Computed values

Compound  Space group  Theory  Remark  Result
NaCuTiF6  P312  HSE06  doubtful: two programs disagree under PBEsol  extinction coefficient at 193 nm 0.020
SrH2F4  Fddd  HSE06+BSE  -  extinction coefficient at 193 nm 0.000
SnPbTi2O6  I4mm  PBEsol  -  extinction coefficient at 193 nm 2.070; long-wavelength refractive index (mean over directions) 2.632
Ir4As4TeSe3  R3  HLE16  -  extinction coefficient at 193 nm 1.970; long-wavelength refractive index (mean over directions) 4.466
B1 CdTe  -  r2SCAN  doubtful: two programs disagree under PBEsol  extinction coefficient at 193 nm 1.401
In2Ga2Te3S3  Cm  r2SCAN+D3(BJ)  doubtful  extinction coefficient at 193 nm 2.246